Computed values

Task: estimate the OFR2 result for TaWCu2 intermetallic in #6.
Answer: theoretical Eg 0.0 eV

Task: estimate the GW (G₀W₀@r2SCAN) result for Al4 As3 P1 Si4 in #8.
Answer: theoretical Eg 1.7 eV

Q: What does DD-PBE0+SOC give for Ag1 Ba1 Na1 S4 Sn1 in #82?
A: The theoretical Eg is 2.6 eV.

Q: What does HSE06 give for P2 Rb2 Si1 in #72 (on the lattice of K2SiP2)?
A: The theoretical Eg is 2.0 eV.

Task: estimate the r²SCAN result for HgZn2SeTe2 in Imm2 (+1% uniaxial strain along [010]).
Answer: theoretical Eg 0.6 eV

Q: What does r2SCAN+rVV10 give for Ge2 Hf1 O4 in #135?
A: The theoretical Eg is 2.2 eV.

Task: estimate the HISS+SOC result for ordered Zn0.25Cd0.75At2 in #164.
Answer: theoretical Eg 1.5 eV

Task: estimate the LDA result for K2NiF4-type C2S in #139.
Answer: theoretical Eg 4.2 eV

Q: What does LC-ωPBE give for C4 Hf1 Si3 in #38 (on the lattice of TiSi3C4)?
A: The theoretical Eg is 6.6 eV.

Q: What does LAK give for zinc orthosilicate (Zn2SiO4) in #121 (-0.5% uniaxial strain along [001])?
A: The theoretical Eg is 3.4 eV.
In the lab, unstrained Zn2SiO4 (willemite, R-3) shows a band gap of 5.4 eV.

Q: What does r2SCAN0 give for SrMg2N2 (strontium magnesium nitride) in #164 (+2% biaxial strain in the (0001) plane)?
A: The theoretical Eg is 3.9 eV.

Q: What does PBE0-1/3 give for Ba2GaTaO6 in P4/mmm?
A: The theoretical Eg is 4.0 eV.